Computed values

Within DD-PBE0 on HSE06 geometries, Nb(Hf)-Lu(Hf) in monoclinic hafnium dioxide (charge -1, spin 1/2, about C1 symmetry, nucleus: Hf with 7 O at 2.06 to 2.25 Å, 3.44 Å from the atom with the most spin) (remark: hardly checked against measurements for such a metal; the isotropic part lacks core polarization) is found to have an isotropic component of the ¹⁷⁷Hf hyperfine tensor of 7.83 MHz and a dipolar ¹⁷⁷Hf hyperfine coupling constant T (A∥ = a_iso + 2T) of -0.17 MHz.